Calculated properties

Calculations on Cu on Al's site in Mo3Al (Pm-3n) with RPBE + defect scattering theory (remark: not checked against measurements) yield a specific residual resistivity (dilute limit) of 5.67 μΩ cm per at.%.
Calculations on Ru on Al's site in Ru2Al3 (I4/mmm) (the 4e Al site) with PBEsol + defect scattering theory (remark: not checked against measurements; it's magnetic in only some functionals) yield a Δρ<sub>0</sub>,avg/c in the dilute limit of 78.7 μΩ cm per at.%.